Calculated properties

Task: estimate the SOGGA result for a Ca substitutional on Sc in ScInGe2O7 in C2, #5 (1 in 4).
Answer: net spin moment of the cell 0.999 μB and largest spin moment on one atom 0.155 μB